- trigonal Hg4Cd2STe5 (space group P3m1), +0.5% [1-100] uniaxial strain: r2SCAN+SOC strain energy 0.098 meV per atom, σ_uniaxial (tensile > 0) 0.188 GPa
- rhombohedral Sn2PbSrO6 (space group R3), -1.6% [0001] uniaxial strain: PBEsol+D3(BJ) strain energy 1.089 meV per atom, σ_uniaxial (tensile > 0) -1.327 GPa
- Sn3TeSe5 (space group R3), +0.75% biaxial strain in the (0001) plane: DFT (LDA) strain energy 0.848 meV per atom, direction-averaged in-plane stress σip (positive for tension) 0.713 GPa
- rhombohedral Zn4CdS2Te3 (space group R3m), (10-10) in-plane biaxial strain of +0.8%: DFT-r2SCAN strain energy 1.018 meV per atom, direction-averaged in-plane stress σip (positive for tension) 0.776 GPa